DFT results

## PbSiGe2 in Pmm2
PBE results
density of states within about 0.4 eV of the Fermi level: 0.123 states/eV per atom